When Mg2V3N5 (P-1) is calculated with r2SCAN, the density is 4.91 g cm⁻³, the E_hull (compound itself excluded from the hull) is 87 meV per atom and the cohesive energy E_c is 5.29 eV atom⁻¹.
When P2S16 (P1, no. 1) is calculated with r2SCAN+D4, the density is 1.95 g cm⁻³.
When K2Ti5O8N2 (C2/m, no. 12) is calculated with r2SCAN+rVV10, the density is 3.82 g cm⁻³, the E_hull (compound itself excluded from the hull) is 55 meV per atom and the cohesive energy E_c is 6.25 eV atom⁻¹.
We ran PBE on Cs4PdSn4 (P42/n, no. 86) and found that its density is 4.44 g cm⁻³, its E_hull (compound itself excluded from the hull) is 17 meV per atom and its cohesive energy E_c is 2.47 eV atom⁻¹.
We ran r2SCAN+U on Tl7Fe2F11 (Imm2) and found that its density is 7.88 g cm⁻³ and its E_hull (compound itself excluded from the hull) is 9 meV per atom.
We ran r2SCAN+rVV10 on NaCrSe2 (R-3m, no. 166) and found that its density is 4.74 g cm⁻³, its E_hull (compound itself excluded from the hull) is -100 meV per atom and its cohesive energy E_c is 3.67 eV atom⁻¹.
We ran r2SCAN+rVV10 on Cs2AgCuBr6 (Fm-3m, no. 225) and found that its density is 5.21 g cm⁻³, its cohesive energy E_c is 2.88 eV atom⁻¹ and its density of states at the Fermi energy is 0.277 per eV per atom.
In experiments on CaFe2O4 (Pnma), the density is 4.68 g/cm³. We ran r2SCAN+U on CaFe2O4 (Cmcm, no. 63) and found that its density is 4.78 g cm⁻³ and its E_hull (compound itself excluded from the hull) is 21 meV per atom.